Computed values

With AM05, we obtain for Sr8Mg in I4/mmm a calculated band-gap energy of 0.00 eV.
Calculations on hexagonal TaCo6Si6 in P6/mmm with r2SCAN+rVV10 yield a calculated band-gap energy of 0.00 eV.
Calculations on the (0001) face of rhombohedral BiAs3 in R-3m (3.7 Å film) with DFT (PBEsol) yield a VBM depth below vacuum of 5.20 eV.
With hybrid DFT (HSE06), we obtain for the (100) face of tetragonal Ba2ThS6 in P42/nmc (8.2 Å film) a mean NN distance of 2.544 Å, a height difference between the highest and lowest nuclei in the film of 7.421 Å and a shortest interatomic distance of 2.072 Å.
With PET-MAD-S 1.6 (machine-learned potential), we obtain for tetragonal HfNb2N in P4/nmm a heat of formation of -0.93 eV/atom.
Calculations on a neutral Sc-on-Y antisite in La3Y2ScTe6 in C2/m (36-atom cell, from the pure elements) with hybrid DFT (HSE06) (remark: doubtful: it includes the strain energy of another functional's geometry) yield an E_form of 0.71 eV.
Calculations on the (110) face of tetragonal Pd2NiAu in P4/mmm (3.9 Å film) with DFT (r2SCAN) (remark: doubtful: the run may have ended in a false, metastable or unconverged electronic or spin state) yield a work function of 5.15 eV.
With DFT (PBEsol), we obtain for rhombohedral Sc2GeTe in R3m a DOS within ~0.2 eV of E_F of 0.298 states/eV per atom, an average Fermi velocity of 4.124 10⁵ m/s, a modulus of rigidity (Hill average) of 35.09 GPa, a Young's modulus E in the Hill approximation of 90.72 GPa, an elastic tensor component C11 of 111.1 GPa and an elastic tensor component C12 of 47.14 GPa.